The band of the symmetric Si-N stretch of NH bonded to two Si (mixed with the antisymmetric Si-O stretch of O bonded to C and Si; the lower in wavenumber of 2 such; one mode per cell) at the reacting site after the step N-H* + Si(nPr)(OMe)3 → N-Si(nPr)(OMe)2* + MeOH on β-Si3N4(0001) surface terminated with 6.0 NH2 and 6.0 NH per nm² (simulation cell of 1.5 nm²) was studied in PBEsol (remark: not checked against measurements; the product may have lower forms), where its IIR per cell (E ⊥ surface) equals 9.5 km/mol. interstitial H near the interface of nitrided SiO2 on Si0.75Ge0.25(110) strained to Si (9.5 Å into the Si0.75Ge0.25 from interface 1, bonded to 2 Si at charge +1, bonded to 1 Si at charge -1) was studied in HSE06 (remark: one site in one model), where its M_tot (spin) for charge state +1 equals 0.00 μ_B, its distance from the H atom to its nearest bonded neighbor, Si, in the +1 charge state equals 1.598 Å and its atomic charge of H in the intrinsic atomic orbital basis, charge state +1 equals -0.14 e. initially bare Rh(111), after adsorbing 1.3 Br per nm² (0.75 nm² cell) was studied in r2SCAN+rVV10 (remark: from a provisional projection; its electronic state is in doubt; r2SCAN+rVV10's magnetism here may be an artefact), where its ⟨ICOHP⟩ of intact Rh–Rh back bonds, before modification, surface Rh sites taking up 1 added Br equals -1.27 eV and its avg. ICOHP (Rh–Rh back bonds, intact), after modification, surface Rh bound to 1 added Br equals -1.18 eV. Within HSE06, S_Si–H complex near the interface of HfO2/SiO2 on Si0.75Ge0.25(001) strained to Si (2.5 Å inside Si0.75Ge0.25 from interface 1, the top Si0.75Ge0.25 (001) surface capped by SiO2) (remark: one site in one model; this method missed its lab check) is found to have a (+1/0) charge transition level above the VBM of Si0.75Ge0.25 of 0.72 eV.